Calculated properties

Calculations on Rb$_{2}$OsCl$_{3}$Br$_{3}$ (Fmm2) with r2SCAN (remark: doubtful: it includes the strain energy of another functional's geometry) yield an E$_{f}$ of -1.3 eV per atom.
With PBE+D3(BJ), we obtain for WMoS$_{4}$ (P$\bar{6}$m2) (under uniaxial strain of -1% in the [11$\bar{2}$0] direction) a lowest zone-centre optic mode frequency (negative when imaginary) of 33.84 cm^-1.